Computed values

According to PBEsol, a (11-20) film of YAu2In (about 9 Å thick (on the ordered crystal's own axes)) has a lattice constant a of 8.119 Å, a lattice constant b of 8.895 Å, a mean distance to the nearest neighbour of 2.852 Å and a height between the outermost atoms of 7.510 Å.
At the r²SCAN level, a Be_{B} center in AlBN₂ [P3m1] (on 1 of 9 sublattice sites) shows a lattice constant a of 2.871 Å, a lattice constant c of 4.666 Å, a mean distance from the doped site to its nearest neighbour of 1.623 Å and a change in volume per atom of 1.376 %.
According to r2SCAN+D3(BJ), ordered GaSe₀.₇₅S₀.₂₅ [Pmn2₁] has a lattice constant a of 3.711 Å, a lattice constant b of 15.99 Å and a lattice constant c of 6.424 Å.
According to HSE06, TlMnAlF6 [P312] has a lattice constant a of 5.366 Å and a lattice constant c of 6.039 Å.
According to r²SCAN, an O_{N} center (next to 4 Al and 2 In) in scandium indium aluminum nitride Sc₂InAl₃N₆ [Pmm2] (on 1 of 24 sublattice sites) has a lattice constant a of 3.012 Å, a lattice constant b of 4.374 Å, a lattice constant c of 9.184 Å, a mean distance from the doped site to its 6 nearest neighbours of 2.218 Å and a change in volume per atom of -0.062 %.
At the r²SCAN level, intermetallic V₃Mo₂Ru [P4/mmm] shows a lattice constant a of 3.031 Å, a lattice constant c of 9.138 Å, a density of 8.818 g/cm³, a mean distance to the nearest neighbour of 2.626 Å and a shortest distance between two atoms of 2.623 Å.
According to r²SCAN, intermetallic Y₄ScCu₅ [P4/mmm] has a lattice constant a of 3.425 Å, a lattice constant c of 17.02 Å, a density of 5.973 g/cm³, a mean distance to the nearest neighbour of 2.930 Å and a shortest distance between two atoms of 2.810 Å.
At the r²SCAN level, Hf substituting for Ta in Ta [Im-3m] (1 in 32) shows a lattice constant a of 3.315 Å, a mean distance from the doped site to its 8 nearest neighbours of 2.919 Å and a change in volume per atom of 0.545 %.